crystal & symmetry & case & functional & remark & result \\
\hline
4H-SiC & P63mc & Mg on Si's site next to a vacancy of C, on the hexagonal site of C and the quasi-cubic site of Si, net spin 1 μB at charge -1 and 0 μB at charge -2, in a metastable form at charge -1 & r2SCAN & such energies were too low in their lab check & vertical photoionization energy (electron release from charge -2) 0.57 eV; vertical emission energy if radiative (hole capture at charge -2) 2.04 eV \\
monoclinic HfO₂ & P2₁/c & Sn substitutional on Hf, net spin 0 μB at charge 0 and 1 μB at charge -1 & DD-r²SCAN & one charge is never the lowest (negative U); such values missed their lab check & vertical photoionization energy (electron release from charge -1) 2.68 eV \\
diamond (C) & - & substitutional Sb, net spin 0 μB at charge +1 and 1 μB at charge 0 & r2SCAN & one charge would lose its carrier to a band; depends on the cell's size; such energies were too low in their lab check & vertical photoionization energy (electron release from charge 0) 0.08 eV; vertical emission energy if radiative (hole capture at charge 0) 4.28 eV \\
low quartz (SiO₂) & - & Br substitutional on O, net spin 0 μB at charge +1 and 1 μB at charge 0 & HSE06 & such energies were too low in their lab check & vertical photoionization energy (electron release from charge 0) 5.50 eV; vertical emission energy if radiative (hole capture at charge 0) 2.32 eV \\